* wurtzite GaN doped with Sc (50% of all cation sites), with the dopants restricted to alternating c-planes, σ = 0, Ga₂₄Sc₂₄N₄₈ supercell: DFT (LDA) (remark: not checked against measurements) static relative permittivity εr normal to c at constant strain 11.98, c-axis static dielectric constant, strain-clamped 14.05
* wurtzite AlN co-doped with Zn (16.7% of cation sites) and Zr (16.7% of cation sites), (0001)-oriented film at -1% biaxial strain, single Al₃₂Zn₈Zr₈N₄₈ special quasirandom structure: DFT-PBEsol (remark: not checked against measurements) static relative permittivity εr normal to c at constant strain 10.61, c-axis static dielectric constant, strain-clamped 14.37
* indium-doped wurtzite GaN (16.7% of cation sites), (0001)-oriented film at -2% biaxial strain, single Ga₄₀In₈N₄₈ special quasirandom structure: r²SCAN+rVV10 (remark: not checked against measurements) static relative permittivity εr normal to c at constant strain 9.59, c-axis static dielectric constant, strain-clamped 10.92
* wurtzite Al0.67Sc0.33N with Be on 4.17% of the cation sites and O on 4.17% of the anion sites, stress-free, one quasi-random Al30Sc16Be2N46O2 cell: r²SCAN+rVV10 static relative permittivity εr normal to c at constant strain 9.38, c-axis static dielectric constant, strain-clamped 13.24
* lutetium-doped wurtzite AlN (16.7% of cation sites), (0001)-oriented film at 0% biaxial strain, single Al₄₀Lu₈N₄₈ special quasirandom structure: r²SCAN+rVV10 (remark: not checked against measurements) static relative permittivity εr normal to c at constant strain 8.59, c-axis static dielectric constant, strain-clamped 10.68
* wurtzite GaN with Zr on 12.5% of the cation sites and compensating vacancies on 4.17% of the cation sites, stress-free, one quasi-random Ga40Zr6N48 cell: DFT (LDA) (remark: not checked against measurements) static relative permittivity εr normal to c at constant strain 10.71, c-axis static dielectric constant, strain-clamped 15.18
* wurtzite-structure AlN with an overall cation-site Sc fraction of 41.7% and the dopants filling adjacent cation layers along c in turn, σ = 0, Al₂₈Sc₂₀N₄₈ supercell: DFT (LDA) static relative permittivity εr normal to c at constant strain 10.41, c-axis static dielectric constant, strain-clamped 12.16
* wurtzite Al0.75Sc0.25N with O on 6.25% of the anion sites and compensating vacancies on 2.08% of the cation sites, (0001) film at -3% biaxial strain, one quasi-random Al35Sc12N45O3 cell: DFT-PBEsol (remark: not checked against measurements) static relative permittivity εr normal to c at constant strain 9.12, c-axis static dielectric constant, strain-clamped 11.23